Relaxed structures from a DFT study of RuSi (Pm-3m); under a constant hydrostatic pressure of 8 GPa, in tension along [111]

They can include metastable forms, forms that only their symmetry keeps from distorting, and reference structures, such as a clean host or a free molecule. Many lattices were held, and may come from another functional.

The crystal (RuSi), relaxed in r2SCAN with its tensile strain held at 1% and its other strains free, under a hydrostatic pressure of 8 GPa:
{"group": "R-3m", "cell": {"a": 4.069, "c": 5.051}, "sites": [["Ru", "3a", 0, 0, 0], ["Si", "3b", 0, 0, 0.5]]}

The crystal (RuSi), relaxed in r2SCAN with its tensile strain held at 2.5% and its other strains free, under a hydrostatic pressure of 8 GPa:
{"group": "R-3m", "cell": {"a": 4.049, "c": 5.126}, "sites": [["Ru", "3a", 0, 0, 0], ["Si", "3b", 0, 0, 0.5]]}

The crystal (RuSi), relaxed in r2SCAN with its tensile strain held at 5% and its other strains free, under a hydrostatic pressure of 8 GPa:
{"group": "R-3m", "cell": {"a": 4.019, "c": 5.251}, "sites": [["Ru", "3a", 0, 0, 0], ["Si", "3b", 0, 0, 0.5]]}

The crystal (RuSi), relaxed in r2SCAN with its tensile strain held at 7.5% and its other strains free, under a hydrostatic pressure of 8 GPa:
{"group": "R-3m", "cell": {"a": 3.992, "c": 5.376}, "sites": [["Ru", "3a", 0, 0, 0], ["Si", "3b", 0, 0, 0.5]]}

The crystal (RuSi), relaxed in r2SCAN with its tensile strain held at 10% and its other strains free, under a hydrostatic pressure of 8 GPa:
{"group": "R-3m", "cell": {"a": 3.966, "c": 5.501}, "sites": [["Ru", "3a", 0, 0, 0], ["Si", "3b", 0, 0, 0.5]]}

The crystal (RuSi), relaxed in r2SCAN with its tensile strain held at 12.5% and its other strains free, under a hydrostatic pressure of 8 GPa:
{"group": "R-3m", "cell": {"a": 3.942, "c": 5.626}, "sites": [["Ru", "3a", 0, 0, 0], ["Si", "3b", 0, 0, 0.5]]}

The crystal (RuSi), relaxed in r2SCAN with its tensile strain held at 15% and its other strains free, under a hydrostatic pressure of 8 GPa:
{"group": "R-3m", "cell": {"a": 3.918, "c": 5.751}, "sites": [["Ru", "3a", 0, 0, 0], ["Si", "3b", 0, 0, 0.5]]}

The crystal (RuSi), relaxed in r2SCAN with its tensile strain held at 17.5% and its other strains free, under a hydrostatic pressure of 8 GPa:
{"group": "R-3m", "cell": {"a": 3.893, "c": 5.876}, "sites": [["Ru", "3a", 0, 0, 0], ["Si", "3b", 0, 0, 0.5]]}

The crystal (RuSi), relaxed in r2SCAN with its tensile strain held at 20% and its other strains free, under a hydrostatic pressure of 8 GPa:
{"group": "R-3m", "cell": {"a": 3.87, "c": 6.001}, "sites": [["Ru", "3a", 0, 0, 0], ["Si", "3b", 0, 0, 0.5]]}

The crystal (RuSi), relaxed in r2SCAN with its tensile strain held at 27.5% and its other strains free, under a hydrostatic pressure of 8 GPa:
{"group": "R-3m", "cell": {"a": 3.803, "c": 6.376}, "sites": [["Ru", "3a", 0, 0, 0], ["Si", "3b", 0, 0, 0.5]]}

The crystal (RuSi), relaxed in r2SCAN with its tensile strain held at 30% and its other strains free, under a hydrostatic pressure of 8 GPa:
{"group": "R-3m", "cell": {"a": 3.781, "c": 6.501}, "sites": [["Ru", "3a", 0, 0, 0], ["Si", "3b", 0, 0, 0.5]]}

The crystal (RuSi), relaxed in r2SCAN with its tensile strain held at 32.5% and its other strains free, under a hydrostatic pressure of 8 GPa:
{"group": "R-3m", "cell": {"a": 3.759, "c": 6.626}, "sites": [["Ru", "3a", 0, 0, 0], ["Si", "3b", 0, 0, 0.5]]}

The crystal (RuSi), relaxed in r2SCAN with its tensile strain held at 25% and its other strains free, under a hydrostatic pressure of 8 GPa:
{"group": "R-3m", "cell": {"a": 3.825, "c": 6.251}, "sites": [["Ru", "3a", 0, 0, 0], ["Si", "3b", 0, 0, 0.5]]}

The crystal (RuSi), relaxed in r2SCAN with its tensile strain held at 22.5% and its other strains free, under a hydrostatic pressure of 8 GPa:
{"group": "R-3m", "cell": {"a": 3.848, "c": 6.126}, "sites": [["Ru", "3a", 0, 0, 0], ["Si", "3b", 0, 0, 0.5]]}

The crystal (RuSi), relaxed in PBEsol with its tensile strain held at 1% and its other strains free, under a hydrostatic pressure of 8 GPa:
{"group": "R-3m", "cell": {"a": 4.065, "c": 5.046}, "sites": [["Ru", "3a", 0, 0, 0], ["Si", "3b", 0, 0, 0.5]]}

The crystal (RuSi), relaxed in PBEsol with its tensile strain held at 2.5% and its other strains free, under a hydrostatic pressure of 8 GPa:
{"group": "R-3m", "cell": {"a": 4.045, "c": 5.121}, "sites": [["Ru", "3a", 0, 0, 0], ["Si", "3b", 0, 0, 0.5]]}

The crystal (RuSi), relaxed in PBEsol with its tensile strain held at 5% and its other strains free, under a hydrostatic pressure of 8 GPa:
{"group": "R-3m", "cell": {"a": 4.015, "c": 5.246}, "sites": [["Ru", "3a", 0, 0, 0], ["Si", "3b", 0, 0, 0.5]]}

The crystal (RuSi), relaxed in PBEsol with its tensile strain held at 7.5% and its other strains free, under a hydrostatic pressure of 8 GPa:
{"group": "R-3m", "cell": {"a": 3.987, "c": 5.371}, "sites": [["Ru", "3a", 0, 0, 0], ["Si", "3b", 0, 0, 0.5]]}

The crystal (RuSi), relaxed in PBEsol with its tensile strain held at 10% and its other strains free, under a hydrostatic pressure of 8 GPa:
{"group": "R-3m", "cell": {"a": 3.962, "c": 5.496}, "sites": [["Ru", "3a", 0, 0, 0], ["Si", "3b", 0, 0, 0.5]]}

The crystal (RuSi), relaxed in PBEsol with its tensile strain held at 12.5% and its other strains free, under a hydrostatic pressure of 8 GPa:
{"group": "R-3m", "cell": {"a": 3.937, "c": 5.621}, "sites": [["Ru", "3a", 0, 0, 0], ["Si", "3b", 0, 0, 0.5]]}

The crystal (RuSi), relaxed in PBEsol with its tensile strain held at 15% and its other strains free, under a hydrostatic pressure of 8 GPa:
{"group": "R-3m", "cell": {"a": 3.912, "c": 5.746}, "sites": [["Ru", "3a", 0, 0, 0], ["Si", "3b", 0, 0, 0.5]]}

The crystal (RuSi), relaxed in PBEsol with its tensile strain held at 17.5% and its other strains free, under a hydrostatic pressure of 8 GPa:
{"group": "R-3m", "cell": {"a": 3.887, "c": 5.871}, "sites": [["Ru", "3a", 0, 0, 0], ["Si", "3b", 0, 0, 0.5]]}

The crystal (RuSi), relaxed in PBEsol with its tensile strain held at 20% and its other strains free, under a hydrostatic pressure of 8 GPa:
{"group": "R-3m", "cell": {"a": 3.864, "c": 5.996}, "sites": [["Ru", "3a", 0, 0, 0], ["Si", "3b", 0, 0, 0.5]]}

The crystal (RuSi), relaxed in PBEsol with its tensile strain held at 22.5% and its other strains free, under a hydrostatic pressure of 8 GPa:
{"group": "R-3m", "cell": {"a": 3.84, "c": 6.12}, "sites": [["Ru", "3a", 0, 0, 0], ["Si", "3b", 0, 0, 0.5]]}

The crystal (RuSi), relaxed in PBEsol with its tensile strain held at 25% and its other strains free, under a hydrostatic pressure of 8 GPa:
{"group": "R-3m", "cell": {"a": 3.817, "c": 6.245}, "sites": [["Ru", "3a", 0, 0, 0], ["Si", "3b", 0, 0, 0.5]]}

The crystal (RuSi), relaxed in PBEsol with its tensile strain held at 30% and its other strains free, under a hydrostatic pressure of 8 GPa:
{"group": "R-3m", "cell": {"a": 3.772, "c": 6.495}, "sites": [["Ru", "3a", 0, 0, 0], ["Si", "3b", 0, 0, 0.5]]}

The crystal (RuSi), relaxed in PBEsol with its tensile strain held at 32.5% and its other strains free, under a hydrostatic pressure of 8 GPa:
{"group": "R-3m", "cell": {"a": 3.749, "c": 6.62}, "sites": [["Ru", "3a", 0, 0, 0], ["Si", "3b", 0, 0, 0.5]]}

The crystal (RuSi), relaxed in PBEsol with its tensile strain held at 35% and its other strains free, under a hydrostatic pressure of 8 GPa:
{"group": "R-3m", "cell": {"a": 3.726, "c": 6.745}, "sites": [["Ru", "3a", 0, 0, 0], ["Si", "3b", 0, 0, 0.5]]}

The crystal (RuSi), relaxed in PBEsol with its tensile strain held at 37.5% and its other strains free, under a hydrostatic pressure of 8 GPa:
{"group": "R-3m", "cell": {"a": 3.704, "c": 6.87}, "sites": [["Ru", "3a", 0, 0, 0], ["Si", "3b", 0, 0, 0.5]]}

The crystal (RuSi), relaxed in PBEsol with its tensile strain held at 27.5% and its other strains free, under a hydrostatic pressure of 8 GPa:
{"group": "R-3m", "cell": {"a": 3.794, "c": 6.37}, "sites": [["Ru", "3a", 0, 0, 0], ["Si", "3b", 0, 0, 0.5]]}

The crystal (RuSi), relaxed in RPBE with its tensile strain held at 1% and its other strains free, under a hydrostatic pressure of 8 GPa:
{"group": "R-3m", "cell": {"a": 4.112, "c": 5.105}, "sites": [["Ru", "3a", 0, 0, 0], ["Si", "3b", 0, 0, 0.5]]}

The crystal (RuSi), relaxed in RPBE with its tensile strain held at 2.5% and its other strains free, under a hydrostatic pressure of 8 GPa:
{"group": "R-3m", "cell": {"a": 4.092, "c": 5.181}, "sites": [["Ru", "3a", 0, 0, 0], ["Si", "3b", 0, 0, 0.5]]}

The crystal (RuSi), relaxed in RPBE with its tensile strain held at 5% and its other strains free, under a hydrostatic pressure of 8 GPa:
{"group": "R-3m", "cell": {"a": 4.061, "c": 5.308}, "sites": [["Ru", "3a", 0, 0, 0], ["Si", "3b", 0, 0, 0.5]]}

The crystal (RuSi), relaxed in RPBE with its tensile strain held at 7.5% and its other strains free, under a hydrostatic pressure of 8 GPa:
{"group": "R-3m", "cell": {"a": 4.033, "c": 5.434}, "sites": [["Ru", "3a", 0, 0, 0], ["Si", "3b", 0, 0, 0.5]]}

The crystal (RuSi), relaxed in RPBE with its tensile strain held at 10% and its other strains free, under a hydrostatic pressure of 8 GPa:
{"group": "R-3m", "cell": {"a": 4.006, "c": 5.56}, "sites": [["Ru", "3a", 0, 0, 0], ["Si", "3b", 0, 0, 0.5]]}

The crystal (RuSi), relaxed in RPBE with its tensile strain held at 12.5% and its other strains free, under a hydrostatic pressure of 8 GPa:
{"group": "R-3m", "cell": {"a": 3.981, "c": 5.687}, "sites": [["Ru", "3a", 0, 0, 0], ["Si", "3b", 0, 0, 0.5]]}

The crystal (RuSi), relaxed in RPBE with its tensile strain held at 15% and its other strains free, under a hydrostatic pressure of 8 GPa:
{"group": "R-3m", "cell": {"a": 3.956, "c": 5.813}, "sites": [["Ru", "3a", 0, 0, 0], ["Si", "3b", 0, 0, 0.5]]}

The crystal (RuSi), relaxed in RPBE with its tensile strain held at 17.5% and its other strains free, under a hydrostatic pressure of 8 GPa:
{"group": "R-3m", "cell": {"a": 3.931, "c": 5.939}, "sites": [["Ru", "3a", 0, 0, 0], ["Si", "3b", 0, 0, 0.5]]}

The crystal (RuSi), relaxed in RPBE with its tensile strain held at 20% and its other strains free, under a hydrostatic pressure of 8 GPa:
{"group": "R-3m", "cell": {"a": 3.908, "c": 6.066}, "sites": [["Ru", "3a", 0, 0, 0], ["Si", "3b", 0, 0, 0.5]]}

The crystal (RuSi), relaxed in RPBE with its tensile strain held at 22.5% and its other strains free, under a hydrostatic pressure of 8 GPa:
{"group": "R-3m", "cell": {"a": 3.884, "c": 6.192}, "sites": [["Ru", "3a", 0, 0, 0], ["Si", "3b", 0, 0, 0.5]]}

The crystal (RuSi), relaxed in RPBE with its tensile strain held at 25% and its other strains free, under a hydrostatic pressure of 8 GPa:
{"group": "R-3m", "cell": {"a": 3.862, "c": 6.319}, "sites": [["Ru", "3a", 0, 0, 0], ["Si", "3b", 0, 0, 0.5]]}

The crystal (RuSi), relaxed in RPBE with its tensile strain held at 30% and its other strains free, under a hydrostatic pressure of 8 GPa:
{"group": "R-3m", "cell": {"a": 3.817, "c": 6.571}, "sites": [["Ru", "3a", 0, 0, 0], ["Si", "3b", 0, 0, 0.5]]}

The crystal (RuSi), relaxed in RPBE with its tensile strain held at 32.5% and its other strains free, under a hydrostatic pressure of 8 GPa:
{"group": "R-3m", "cell": {"a": 3.794, "c": 6.698}, "sites": [["Ru", "3a", 0, 0, 0], ["Si", "3b", 0, 0, 0.5]]}

The crystal (RuSi), relaxed in RPBE with its tensile strain held at 35% and its other strains free, under a hydrostatic pressure of 8 GPa:
{"group": "R-3m", "cell": {"a": 3.772, "c": 6.824}, "sites": [["Ru", "3a", 0, 0, 0], ["Si", "3b", 0, 0, 0.5]]}

The crystal (RuSi), relaxed in RPBE with its tensile strain held at 37.5% and its other strains free, under a hydrostatic pressure of 8 GPa:
{"group": "R-3m", "cell": {"a": 3.75, "c": 6.95}, "sites": [["Ru", "3a", 0, 0, 0], ["Si", "3b", 0, 0, 0.5]]}

The crystal (RuSi), relaxed in RPBE with its tensile strain held at 40% and its other strains free, under a hydrostatic pressure of 8 GPa:
{"group": "R-3m", "cell": {"a": 3.727, "c": 7.077}, "sites": [["Ru", "3a", 0, 0, 0], ["Si", "3b", 0, 0, 0.5]]}

The crystal (RuSi), relaxed in RPBE with its tensile strain held at 27.5% and its other strains free, under a hydrostatic pressure of 8 GPa:
{"group": "R-3m", "cell": {"a": 3.839, "c": 6.445}, "sites": [["Ru", "3a", 0, 0, 0], ["Si", "3b", 0, 0, 0.5]]}
